Ta2TiCo9 (R3m) / r2SCAN meta-GGA / D(E) averaged from about 0.4 eV below to about 0.4 eV above EF 0.998 states/eV per atom
cubic Hg3MnSe4 (No. 215), spins ferromagnetic / MS-PBEl / D(E) averaged from about 0.4 eV below to about 0.4 eV above EF 0.062 states/eV per atom / spin polarization near the Fermi level 84.82 % / largest atomic spin magnetic moment 4.385 μB
monoclinic HfNb2O8Ta (No. 12) / DFT (PBEsol) / D(E) averaged from about 0.4 eV below to about 0.4 eV above EF 0.505 states/eV per atom
rhombohedral Ni2Np (No. 166) / r2SCAN meta-GGA / D(E) averaged from about 0.4 eV below to about 0.4 eV above EF 1.147 states/eV per atom / largest atomic spin magnetic moment 3.313 μB